DFT results

SrLiSeF (P4/nmm); GGA-PBEsol; V/N: 18.6 Å3/atom
RbIrS2 (P-3m1); r²SCAN; bulk modulus: 78 GPa
Pb5SnS5Te (P3m1); rev-vdW-DF2; E_form: -0.53 eV per atom
C3HClTe3 (P21/c), 6 GPa; HSE06+D3(BJ) (remark: doubtful: the cell isn't fully relaxed); V/N: 17.7 Å3/atom